First-principles data

* Rb3BaBi(P2O7)2 (P21): DFT-r2SCAN average Bader volume per Rb atom 27.3 Å3, average Bader volume per Ba atom 24.5 Å3, average Bader volume per Bi atom 18.2 Å3, average Bader volume per P atom 2.9 Å3, average Bader volume per O atom 17.4 Å3
* IrCu2Zn2 intermetallic (C2/c): DFT-r2SCAN total DOS at the Fermi energy calculated with SOC 0.37 per eV per atom, cohesive energy E_c including the spin-orbit interaction 3.54 eV/atom